wurtzite GaN [P63mc], Ca on Ga's site next to a vacancy of N, charge +1, spin 1/2, about Cs symmetry, nucleus: Ca with 3 N at 2.21 to 2.25 Å, part of the defect, 3.21 Å from the atom with the most spin / hybrid DFT (HSE06) (remark: the isotropic part lacks core polarization) / isotropic ⁴³Ca hyperfine coupling a -40.8 MHz / axial ⁴³Ca hyperfine coupling b (A∥ = a + 2b) -5.34 MHz
cubic Y2O3 [Ia-3], Ca on Y's site next to N on O's site, charge +2, spin 1, on the Y site with 6 O at a mean 2.28 Å, about C1 symmetry, nucleus: Ca with 5 O at 2.22 to 2.39 Å and 1 N at 2.45 Å, part of the defect, 2.45 Å from the atom with the most spin / DD-PBE0 on HSE06 geometries (remark: the isotropic part lacks core polarization) / isotropic ⁴³Ca hyperfine coupling a 2.13 MHz / axial ⁴³Ca hyperfine coupling b (A∥ = a + 2b) -0.79 MHz